Simulation summary

compound	symmetry	case	functional	remark	result
Mg2GaAl2	P2/m	(001) surface, 6.9 Å film	LDA	doubtful	work function 4.2 eV
(100)-oriented BaCaTe₄ surface	P4/nbm	10.3 Å film	HSE06	-	calculated energy band gap 1.7 eV
ZrNbCN	Pmm2	-	optB88-vdW	-	near-Fermi-level density of states (DOS, window half-width ≈ 0.4 eV) 0.337 states/eV per atom
(112̄0)-oriented Ta₂RuNiSi₂ surface	R3m	6.1 Å film	PBEsol	-	calculated energy band gap 0.0 eV
(100)-oriented Hf₂IrSi₂ surface	Immm	5.6 Å film	r2SCAN+SOC	doubtful: it includes the strain energy of another functional's geometry	E_surf 2.6 J/m2
BiGaO₃	Pmc2₁	-	EV93	-	calculated energy band gap 3.0 eV
BaCrSeO₆	C2	neutral Ba self-interstitial, 27-atom cell	LDA	-	calculated occupied-unoccupied gap 0.000 eV
(100)-oriented Au₃Ag₂In surface	Pmmn	4.8 Å film	r2SCAN+SOC	-	work function 4.6 eV